First-principles data

Compound  Space group  System  Method  Remark  Result
Sr3YPd8  Cm  neutral Sr vacancy (next to 12 Pd, 3 Sr and 1 Y), 36-atom cell  EV93  -  electronic DOS in a window of about ±0.4 eV centered on the Fermi energy 0.491 states/eV per atom
Ga₅InN₅Sb  P3m1  neutral V_Ga (site 2 of 5), 36-atom cell  PBEsol  -  electronic DOS in a window of about ±0.4 eV centered on the Fermi energy 0.123 states/eV per atom
Ga₂AgSe₄  P-42m  Mn_Ag, 1 in 4  HSE06  -  electronic DOS in a window of about ±0.4 eV centered on the Fermi energy 0.229 states/eV per atom; spin polarization near the Fermi level 58.68 %; total spin moment m_s of the cell 2.005 μB; largest single-site spin moment (m_max) 4.521 μB
Ba4LaSn3O12  Im-3m  Ge substituting for Sn, 1 in 6  AM05  -  electronic DOS in a window of about ±0.4 eV centered on the Fermi energy 0.528 states/eV per atom
Ni3Sn-type InTi₃  -  Na_Ti, 1 in 18  r2SCAN  -  electronic DOS in a window of about ±0.4 eV centered on the Fermi energy 1.158 states/eV per atom
Al₄Cu₂NiRu  Amm2  Cd_Al (site 1 of 2), 1 in 16  HSE06  -  electronic DOS in a window of about ±0.4 eV centered on the Fermi energy 0.222 states/eV per atom
AlMo  Fd-3m  -  PBEsol  doubtful: the average over energy may be far from the value at the Fermi level itself, and can even change the other way  electronic DOS in a window of about ±0.4 eV centered on the Fermi energy 0.357 states/eV per atom
Au₅PdCa₆  Cmmm  -  PBEsol  -  electronic DOS in a window of about ±0.4 eV centered on the Fermi energy 0.553 states/eV per atom; polycrystalline shear modulus in the Voigt-Reuss-Hill approximation 24.33 GPa; modulus of elasticity (Hill average) 64.05 GPa; Poisson's ratio (Hill) 0.316; polycrystalline longitudinal sound velocity 3.320 km s⁻¹; v_t (polycrystal) 1.721 km s⁻¹
Nb14MoIn  P4/mmm  -  r2SCAN  -  electronic DOS in a window of about ±0.4 eV centered on the Fermi energy 1.037 states/eV per atom
GaNi₂Si  P4/mmm  Co_Ni, 1 in 16  r2SCAN  -  electronic DOS in a window of about ±0.4 eV centered on the Fermi energy 0.277 states/eV per atom
Al₂InIr₃  P4/mmm  neutral Ir_Al, 24-atom cell  r2SCAN  -  electronic DOS in a window of about ±0.4 eV centered on the Fermi energy 0.338 states/eV per atom
Ca5Ir3O12  P-62m  In substituting for Ir, 1 in 6  HSE06  -  electronic DOS in a window of about ±0.4 eV centered on the Fermi energy 0.268 states/eV per atom
ZnAg₃Y₄  P4/mmm  -  AM05  -  electronic DOS in a window of about ±0.4 eV centered on the Fermi energy 0.894 states/eV per atom
BaMg9Al3  C2/m  Cu substituting for Mg (10-fold site), 1 in 36  HSEsol  doubtful  electronic DOS in a window of about ±0.4 eV centered on the Fermi energy 0.356 states/eV per atom
Ti₅NbO₁₂  C2/m  -  GFN1-xTB (tight binding)  -  electronic DOS in a window of about ±0.4 eV centered on the Fermi energy 0.546 states/eV per atom
IrCo3Si2  Pmc21  neutral Ir-on-Co antisite (next to 4 Si), 24-atom cell  r2SCAN  -  electronic DOS in a window of about ±0.4 eV centered on the Fermi energy 0.570 states/eV per atom; spin polarization near the Fermi level -34.52 %; total spin moment m_s of the cell 10.06 μB; largest single-site spin moment (m_max) 1.472 μB
SnAgBa  P4/nmm  -  TPSS  -  electronic DOS in a window of about ±0.4 eV centered on the Fermi energy 0.658 states/eV per atom
PdSrSi₂Ge  C2  -  MS-PBEl  -  electronic DOS in a window of about ±0.4 eV centered on the Fermi energy 0.321 states/eV per atom
CaMg2Rh  Pnma  -  HSE06  -  electronic DOS in a window of about ±0.4 eV centered on the Fermi energy 0.417 states/eV per atom
PtIr₇  Fm-3m  neutral Ir_Pt, 32-atom cell  LDA  -  electronic DOS in a window of about ±0.4 eV centered on the Fermi energy 0.995 states/eV per atom
Ta3NbMoS10  R3m  -  HSE12  -  electronic DOS in a window of about ±0.4 eV centered on the Fermi energy 0.419 states/eV per atom
InSb  Cmcm  -  rev-vdW-DF2  -  electronic DOS in a window of about ±0.4 eV centered on the Fermi energy 0.417 states/eV per atom
Ti₃HfP₅  Cm  -  PBEsol  -  electronic DOS in a window of about ±0.4 eV centered on the Fermi energy 0.425 states/eV per atom; enthalpy of mixing ΔH_mix from the I4/m end members Ti₄P₅ and Hf₄P₅ 19.77 meV per atom
AuCu3  I4/mmm  -  HSE12s  -  electronic DOS in a window of about ±0.4 eV centered on the Fermi energy 0.233 states/eV per atom
Zn₄Sr₂GeSi₃  P-4m2  -  r2SCAN+SOC  -  electronic DOS in a window of about ±0.4 eV centered on the Fermi energy 0.189 states/eV per atom
Zr3TiIn3Se8  R-3m  -  r2SCAN  -  electronic DOS in a window of about ±0.4 eV centered on the Fermi energy 0.516 states/eV per atom
InPd₆Fe  P4/mmm  Mn_Fe, 1 in 4  PBEsol  -  electronic DOS in a window of about ±0.4 eV centered on the Fermi energy 0.777 states/eV per atom; spin polarization near the Fermi level -7.69 %; total spin moment m_s of the cell 16.8 μB; largest single-site spin moment (m_max) 3.792 μB
Rh₂Te  P31m  -  PBEsol  -  electronic DOS in a window of about ±0.4 eV centered on the Fermi energy 0.677 states/eV per atom
Mn5Si3  P63/mcm  Sb substituting for Si, 8.33% Sb  r2SCAN  doubtful: the cells may be in different spin or electronic states, so their differences needn't come from the stated change  electronic DOS in a window of about ±0.4 eV centered on the Fermi energy 0.429 states/eV per atom; total spin moment m_s of the cell 56.84 μB
Nb₃Te₂  I4/mmm  -  rev-vdW-DF2  -  electronic DOS in a window of about ±0.4 eV centered on the Fermi energy 0.562 states/eV per atom
Al₂Zn₄Ag₃  C2/m  -  r2SCAN-L  -  electronic DOS in a window of about ±0.4 eV centered on the Fermi energy 0.281 states/eV per atom
Ru₆YAs₄  P-6m2  Ge_As (9-fold site), 1 in 12  PBEsol  -  electronic DOS in a window of about ±0.4 eV centered on the Fermi energy 0.605 states/eV per atom